First-principles data

crystal, system, method, remark, oxygen-17 quadrupolar coupling C_Q [MHz], asymmetry parameter of the nuclear quadrupole interaction
amorphous phase of InGaZnO₄ (270 K/ps quench), "O atom (neighbours Zn at 1.85 Å (which has 3 O), In at 2.03 Å (4 O), In at 2.22 Å (6 O); 3.19 Å from the defect) at an O vacancy (charge +2; the missing O was bonded to 2 In and 1 Zn; nearest metals Zn at 2.0 Å, In at 2.0 Å, In at 2.6 Å, Ga at 3.1 Å and Ga at 3.2 Å)", LAK on r²SCAN geometries, such values missed their lab check; a learned potential made the glass, 5.41, 0.46